## TaMo2B6 (P6/mmm)
GGA-PBE results
volume: 9.0 Å³/atom